When SnO2 (P42/mnm) is measured, the band gap is 3.5 eV (n-type electrode). With AM05, we obtain for tetragonal rutile tin dioxide a calculated Eg of 0.30 eV.